[r2SCAN+D3(BJ)] Sn₃HfS₈ [Cm]: a-axis lattice constant = 24.61 Å, b-axis lattice constant = 3.648 Å, c = 6.359 Å
[SevenNet-0 (machine-learned potential)] Mg2Hf3O8 [P63mc]: shear modulus (VRH average) = 53.36 GPa, Young's modulus E in the Hill approximation = 139.1 GPa, elastic modulus C11 = 269.4 GPa, elastic modulus C12 = 104.8 GPa, elastic modulus C13 = 68.82 GPa, elastic modulus C33 = 127.1 GPa
[DFT-HSE06] cadmium dichloride [R3̄m], ultrathin sheet, 2 layers: electron affinity = 3.90 eV
[PBE+D3(BJ)] GaTeCl [Pnnm], ultrathin sheet, 3 layers: computed minimum vertical band gap = 2.208 eV
[PET-OMat-S (machine-learned potential)] VTiNbTaSe₈ [P1̄]: shear modulus (VRH average) = 45.66 GPa, Young's modulus E in the Hill approximation = 107.8 GPa, max. Γ phonon freq. (computed cell) = 277.2 cm⁻¹, formation energy referenced to the C2/m phases of Nb₂TiVSe₈ and Ta₂TiVSe₈ = 0.309 meV per atom, νH = 0.180, speed of sound (longitudinal, polycrystalline) = 4.297 km s⁻¹
[r2SCAN+rVV10] CuNi₂Co₂ [R3̄m], (101̄1) face, 6.4 Å film: workfunction = 4.59 eV
[PBE0@PBE] AgSbBr₄ [P2/m], ultrathin sheet, 3 layers: computed electronic band gap = 3.38 eV
[SevenNet-l3i5 (machine-learned potential)] VTi₂CN₂ [P3m1], (112̄0) face, 5.9 Å film: surface energy = 2.50 J m⁻²
[DFT-PBEsol] Zr₃HfO₈ [Pmm2], Y at the Zr position (site 1 of 2), 1 in 6: a-axis lattice constant = 3.626 Å, b-axis lattice constant = 7.229 Å, c = 5.158 Å, ⟨d⟩ from the doped site to its 4 NNs = 2.249 Å, ΔV/V (per-atom volumes) = 2.233 %
[rVV10] Mo₃PtTe₄Se₄ [Pm]: ρ_calc = 7.447 g/cc, average nearest-neighbour interatomic distance = 2.643 Å, a-axis lattice constant = 6.084 Å, b-axis lattice constant = 3.487 Å, c = 13.76 Å, conventional unit cell angle β = 91.30 °
[PBE+D3(BJ)] WNbS₄ [P6̄m2], Br at the S position (next to 3 Nb), 1 in 16: a-axis lattice constant = 3.229 Å, c = 12.13 Å, ⟨d⟩ from the doped site to its 3 NNs = 2.646 Å, ΔV/V (per-atom volumes) = 1.493 %
[r2SCAN+SOC] W₃Ge₂Si₄ [C2/m], (100) face, 11.9 Å film: density of states within about 0.2 eV of the Fermi energy = 0.325 states/eV per atom